DFT results

compound; system; functional; surface energy referenced to the bulk and molecular H2 [J m⁻²]
Ge-IV(110) surface; H-terminated 7.4 Å slab; PBEsol; 0.413